* methylated amorphous SiO2 with 2.8 × 10¹⁴ Si-CH3/cm² and 1.4 × 10¹⁴ OH/cm² (SiOCH model), reaction O-H* + PH2(tBu) → O-PH(tBu)* + H2 (PH2(tBu) = (tert-butyl)phosphine), 1.45 nm² slab cell, gas phase at 10 Pa: transition-state theory on optB88-vdW//r2SCAN+rVV10 (remark: r2SCAN+rVV10 missed its lab check on sticking probabilities; one patch of a glass that a learned potential made; the slab may have a lower form; with estimated vibrations) log10 of the site-normalised net rate (s⁻¹) at 150 °C, parallel reactions not considered -24.9, log10 of the site-normalised net rate (s⁻¹) at 250 °C, parallel reactions not considered -20.4, log10 of the site-normalised net rate (s⁻¹) at 350 °C, parallel reactions not considered -17.3, log10 of the site-normalised net rate (s⁻¹) at 450 °C, parallel reactions not considered -15.0
* Ge(100)(2×1) with two H atoms per dimer (one on each Ge), etch step (*Ge)2(*GeH)GeH + HF(g) → (*Ge)(*GeH)GeHF + *GeH (HF breaking the Ge-Ge back bond), 1.28 nm² supercell: HSE06-D3(BJ)//r2SCAN+rVV10 with a ωB97M-V cluster correction (remark: r2SCAN+rVV10 missed its lab check on barriers) activation energy Ea with respect to the adsorbed reactant state 1.90 eV, ΔETS vs. isolated reactants 1.70 eV, reverse activation energy 1.30 eV
* bare Ir(111), C atom (bonded to H and 2 C, and to Ir of the surface; C-C 1.49 to 1.52 Å, C-surface Ir 2.19 Å) of intact adsorbed RuCp2, coverage 0.98 per nm²: PBEsol ΔSCF on r2SCAN+rVV10 geometries (remark: not checked against measurements; partly dissociated, with a bond stretched by over 18%; at best metastable, as a reacted form is lower) C 1s core-electron binding energy shift (ΔCEBE) from C attached to H, 2 C and Ru in an isolated RuCp2 molecule after adding the work function of the surface without adsorbate -0.37 eV
* RuCp2 adsorbed on a free monolayer of WS2, not dissociated, surface concentration 0.72E14 cm-2: HSE06-D3//r2SCAN+rVV10 (remark: not checked against measurements) E_slab+ads − E_slab − E_ads,free -0.66 eV
* GaP, interstitial H atom, defects of charge -1, ignoring scattering from mobile carriers: r2SCAN + T-matrix and Boltzmann transport (remark: this method missed its lab check on dopants that give free carriers; the defect's scattering is probably a little low; may not be converged in the phonon mesh) critical defect concentration for a 10% drop in κL at room temperature 1e+18 cm^-3, critical defect concentration for a 50% drop in κL at room temperature 3.4e+19 cm^-3
* amorphous MoO3 surface bearing 4.1 OH groups per square nanometer, a model of the native oxide on Mo metal, reaction O-H* + Ru(dmpd)2 → O-Ru(dmpd)* + Hdmpd (Ru(dmpd)2 = bis(2,4-dimethylpentadienyl)ruthenium), 1.46 nm² surface unit cell: optB88-vdW//r2SCAN+rVV10 (remark: r2SCAN+rVV10 missed its lab check on barriers; from a constrained structure, not a true saddle; one patch of a glass that a learned potential made) saddle-point energy relative to the isolated reactants -0.34 eV
* polar orthorhombic (Pca21) HfO2 with Ti on 6.25% of the cation sites, clamped to the polar phase's (001) plane at -3% biaxial strain, in its own lowest orientation, one quasi-random Hf30Ti2O64 cell: HSE06 on r2SCAN+rVV10 geometries (remark: not checked against measurements) relative energy (polar Pca2_1 film = 0) -74.1 meV per formula unit
* chlorine transfer from adsorbed Ta(CH3)2Cl2 to the N-terminated ε-TaN(10-11) surface to form adsorbed Ta(CH3)2Cl: harmonic transition-state theory on rev-vdW-DF2 (remark: this method missed its lab check on barriers) log10(kf/s⁻¹) at 200 °C 12.5, log10(kf/s⁻¹) at 300 °C 12.7, log10(kf/s⁻¹) at 400 °C 12.9, log10 of the reverse rate constant in s⁻¹ at 300 °C, per site at unit coverages 5.1
* Pca2₁ Hf0.5Zr0.5O2 with 6.25% Si on the cation sites, (111)-oriented film, ε = -2% (biaxial), one Hf15Zr15Si2O64 special quasirandom structure, monodomain, x1 along the long cell axis, x3 along P referenced to fluorite: r2SCAN+rVV10 (remark: not checked against measurements) d33,f (clamped film, out-of-plane) -11.97 pm/V
* cubic PtAl2 [Fm-3m], N_i diffusion: DFT-r2SCAN (remark: not checked against measurements; a lower, broken-up form of the interstitial isn't counted) migration energy for three-dimensional diffusion excluding zero-point energy 0.53 eV, ZPE-corrected migration barrier for 3D diffusion 0.51 eV
* clean (110) facet of W, pinacolborane adsorbed, 1.13 nm² surface unit cell: transition-state theory on rev-vdW-DF2//r2SCAN+rVV10 (remark: this method missed its lab check on desorption) Arrhenius activation energy for molecular desorption (250 °C) 1.84 eV, log10 of the first-order rate constant for molecular desorption in s⁻¹ at 150 °C -4.3, log10 of the first-order rate constant for molecular desorption in s⁻¹ at 250 °C 0.0, log10 of the first-order rate constant for molecular desorption in s⁻¹ at 350 °C 2.8, log10 of the first-order rate constant for molecular desorption in s⁻¹ at 450 °C 4.8
* SiF4 on an otherwise clean Cu(111) surface, not dissociated, surface concentration 1.14E14 cm-2: r2SCAN+rVV10 (remark: this method missed its lab check) E_slab+ads − E_slab − E_ads,free -0.29 eV
* added fluorine atom in amorphous TiSi, averaged over supercells, no ZPE correction: DFT-r2SCAN (remark: not checked against measurements; a site's energy may be too low, if the glass itself settled; a most stable site has a host atom moved to another place, and a lower one may have been missed; a saddle's energy may be too low, if the glass itself settled; for H in metallic glasses such barriers are mostly above the measured ones; a learned potential made the glass) diffusivity activation energy (Ea) 1.94 eV
* clean (0001) facet of Ru, reaction RuO4 → RuO3* + O* at a full inhibitor layer of 1,2,4-triazole (bound by triazole → C2H3N3*; 3.8 per nm²), less one molecule per cell,, 1.57 nm² surface unit cell: r2SCAN+rVV10 (remark: not checked against measurements) ΔE_rxn (separated reactants → adsorbed products) -5.49 eV
* cubic Fe [Im-3m], cleavage fracture on a (110) plane decorated with Sn_Fe substitutional defects, Sn areal density 4.55 nm⁻², i.e. 1 per 4 in-plane primitive cells, uncharged cell, interlayer spacing 1.97 Å at the cut: DFT-PBEsol (remark: not checked against measurements) relaxed work of separation W_sep (both surfaces combined) 4.04 J m-2
* rock-salt MgO supercell with 2 of its 16 Mg atoms replaced by Be, one quasirandom P1 structure, (111) film strained to match the TiN lattice in plane: DFT-PBEsol (remark: not checked against measurements) lowest optical phonon frequency ω(Γ) for the 32-atom cell with no LO-TO correction 195 1/cm, highest long-wavelength optical phonon frequency (32-atom cell, no longitudinal-transverse splitting) 847 1/cm
* reaction Ni(iPr-amd)2* → Ni(CH3CH(CH2)NC(CH3)NCH(CH3)CH3)(iPr-amd)* + H* on Al/Ni-terminated NiAl(110) precovered with 7.3 CH3 per nm², 1.64 nm² cell, iPr-amd: N,N'-diisopropylacetamidinate: harmonic transition-state theory on r2SCAN+rVV10//rev-vdW-DF2 (remark: the same calculation in rev-vdW-DF2 missed its lab check on clean surfaces' barriers; may be too fast, as any rise to the separated fragments isn't counted) log10(kf/s⁻¹) at 200 °C -5.4, log10(kf/s⁻¹) at 300 °C -2.3, log10(kf/s⁻¹) at 400 °C -0.1, log10 γ (reaction probability per gas-phase collision with the surface, no blocking by the layer, 300 °C) -11.2
* TiN(111), with a full layer of O in the places of the next N, after adsorbing 12.9 F per nm², reaction 1/2 F2(g) → F(surface), surface unit cell of 0.93 nm²: r2SCAN+rVV10 (remark: not checked against measurements; a rebuilt layer, which a real surface needn't reach) avg. reaction energy, zero to current coverage -3.69 eV, coverage-averaged reaction energy, 9.7 nm⁻² → this coverage -3.44 eV
* beta-Si3N4, Sb atom occupying a Si lattice site, charge state +1: DFT-r2SCAN (remark: such values missed their lab check) nitrogen 1s initial-state core-level shift (CLS) in binding energy with respect to the pristine crystal, for the one atom with the lower value among 2 inequivalent types 1.9 Å from the center of the defect 1.11 eV, mean N 1s BE shift vs. defect-free bulk in the initial-state approximation (3 atoms 1.9 Å from the defect centre, higher-valued of 2 groups at this distance) 1.23 eV, N 1s binding energy shift relative to defect-free bulk in the initial-state approximation (single atom 2.9 Å from the defect centre) 0.93 eV, initial-state EB(defective) − EB(pristine) for N 1s, averaged over 3 atoms 3.3 Å from the defect center 0.67 eV
* C36 Laves phase TiCr2, r²SCAN geometry: DFT-PBEsol ρ₀λ product along a (constant mean free path approximation) 15.4 ×10⁻¹⁶ Ω m², resistivity–mean free path product for transport along c, constant-λ approximation 16.9 ×10⁻¹⁶ Ω m², ratio λ/⟨σ⟩ of mean free path to direction-averaged conductivity (constant λ) 15.9 ×10⁻¹⁶ Ω m²
* CCCC* → CCC* + C* on Si-terminated CoSi2(111): harmonic transition-state theory on r2SCAN+rVV10//rev-vdW-DF2 (remark: the same calculation in rev-vdW-DF2 missed its lab check on barriers; the surface itself rearranges; the saddle has no imaginary mode on a rigid slab) log10(kf/s⁻¹) at 200 °C -6.6, log10(kf/s⁻¹) at 300 °C -3.1, log10(kf/s⁻¹) at 400 °C -0.7, log10 of the reverse rate constant in s⁻¹ at 300 °C, per site at unit coverages 9.1
* slab model of the monoclinic ZrO2 (111) surface (P21/c, free-standing, 5 cation layers), surface loading of 1 H2O for every 49 Å² of each face: one-shot HSE06 on r2SCAN+rVV10 orbitals and geometries (remark: not checked against measurements; sensitive to the arrangement of H; the k-mesh can miss a band edge) electron affinity E_vac − EC (bulk EC, avg. of both faces) 2.47 eV
* the reaction HCO* → CO* + H* on Pt(111): harmonic transition-state theory on RPBE//rev-vdW-DF2 log10(kf/s⁻¹) at 200 °C 9.9, log10(kf/s⁻¹) at 300 °C 10.3, log10(kf/s⁻¹) at 400 °C 10.6, log10 of the reverse rate constant in s⁻¹ at 300 °C, per site at unit coverages 2.5
* the gas-phase protolysis GeH4 + HCOOH → GeH3OCHO + H2: ωB97M-V//ωB97X-D3(BJ) Eckart-barrier tunneling enhancement factor at the highest saddle point at 100 °C 2, Eckart-barrier tunneling enhancement factor at the highest saddle point at 200 °C 1.5, Eckart-barrier tunneling enhancement factor at the highest saddle point at 300 °C 1.3, Eckart-barrier tunneling enhancement factor at the highest saddle point at 400 °C 1.2
* MgO, pair made of a F atom occupying an O lattice site and a Mg monovacancy, ground-state structure at each charge state q: DD-r2SCAN (remark: the supercell may bias an open shell's anisotropy; not checked against measurements) P_min (q = 0), lowest principal value of the elastic dipole tensor Pij (P > 0 for expansion) -0.8 eV, middle principal value of the elastic dipole tensor Pij at q = 0 (positive = expands the crystal) 3.7 eV, maximum eigenvalue of the elastic dipole tensor Pij for q = 0 (positive = expansive) 3.7 eV
* fluorinated wurtzite ZnO(0001) surface with an initial bridging F coverage of 5.6 nm⁻² and 5.5 O atoms per nm² each replaced by 2 F atoms, surface unit cell of 1.08 nm²: r2SCAN+rVV10 (remark: the polar slab has an unscreened field) highest occupied state of the slab's upper half relative to the vacuum level -7.83 eV, CBM of the slab's upper half vs. vacuum -6.04 eV
* gaseous Nb(NEt2), name: (diethylamido)niobium: binary-encounter-Bethe (BEB) theory on Hartree-Fock orbitals with an ωB97M-V threshold (remark: not checked against measurements; Hartree-Fock's electronic state may differ from DFT's) total ionization cross section at an incident electron energy of 8 eV 0.820 Å², total ionization cross section at an incident electron energy of 10 eV 1.99 Å², total ionization cross section at an incident electron energy of 12 eV 3.25 Å², total ionization cross section at an incident electron energy of 15 eV 5.31 Å², total ionization cross section at an incident electron energy of 20 eV 9.25 Å², total ionization cross section at an incident electron energy of 30 eV 14.6 Å²
* Ta3N5 [Cmcm], interstitial Cr: DD-RSH-CAM (remark: a lower state may be missing; this method missed its lab check on levels) ZPL (e⁻ capture at q = +3) 1.55 eV, Franck–Condon shift for electron capture at charge +3 1.02 eV, average phonon energy ⟨ħω⟩ for electron trapping at a defect of charge +3 55 meV, HR factor S, lower limit (e⁻ capture, charge state +3) 18.7, classical barrier for electron capture by multiphonon emission at a center of charge +3 0.07 eV
* GaN(10-10) with Ga-NH2 and N-H surface groups, one on each top Ga and N atom, reaction N-H* + HfCl4 → N-HfCl3* + HCl (first ligand exchange), surface cell area 0.99 nm²: r2SCAN+rVV10 Hf-N bond length of the newly formed bond in the product 1.95 Å
* rutile-phase TiO2 containing 1 Al in place of Ti and 1 F in place of O per 8 formula units, coherent (101) epitaxy on IrO2, most stable of the configurations tested, P1, ideal rutile setting, single-domain state at 0 K, strain held fixed: r2SCAN+rVV10 with PBEsol's Born charges and ε∞ (remark: this method missed its lab check; for one orientation of the dopants; undoped rutile TiO2 comes out much too soft) avg. static dielectric constant κ 89.4, static out-of-plane permittivity 96.9, εa(0) 85.5, static dielectric tensor component εbb 71.5, static dielectric constant along c 111
* glassy InGaZnO4, Ga atom (bonded to 4 O; 3.95 Å from the defect) at an O vacancy (charge 0; the missing O was bonded to 2 In, 1 Ga and 1 Zn; nearest metals Ga at 1.4 Å, In at 2.0 Å, Zn at 2.5 Å, In at 2.7 Å and Zn at 3.2 Å): LAK on r2SCAN geometries (remark: such values missed their lab check; a learned potential made the glass) nuclear quadrupole coupling constant C_Q of ⁷¹Ga 9.8 MHz
* wurtzite GaN with Zr on 6.25% of the cation sites and compensating vacancies on 2.08% of the cation sites, stress-free, one quasi-random Ga44Zr3N48 cell, lowest unconstrained path found for polarization reversal in 48 formula units: r2SCAN+rVV10 volume per cation site at the transition state 23.60 Å^3, (c/a)_TS 1.633, calculated electronic band gap (at the transition state) 1.35 eV